Computed values

PET-OMAD-S (machine-learned potential) predicts that Al2C3Si2Ta3 (space group R3m) has an average volume per atom of 12.7 Å^3/atom. PBE predicts that Pb2HfTiO6 (space group Imm2) has an average volume per atom of 13.8 Å^3/atom.